With r²SCAN, we obtain for a (10-10) film of BaSr (about 11 Å thick, with Cs for the outermost Ba) a near-Fermi-level density of states (DOS, window half-width ≈ 0.2 eV) of 1.609 states/eV per atom. With r²SCAN, we obtain for the (110) surface of Zr4AuIn3 in P4/mmm (t_film = 6.6 Å) (remark: doubtful) a near-Fermi-level density of states (DOS, window half-width ≈ 0.2 eV) of 0.909 states/eV per atom.